Calculated properties

At the r²SCAN level, TaNb5C6 (space group C2/m, #12) shows an unscreened Drude plasma frequency ħω_p of 6.95 eV, a smallest principal Drude plasma energy ħω_p of 6.76 eV, a lowest volume plasmon energy Ep of 18.12 eV, a plasmonic quality factor −ε1/ε2 at 633 nm of 0.34, a fraction of incident sunlight absorbed by an opaque specimen of 36 % and a T_vis of a 10 nm film of 43 %.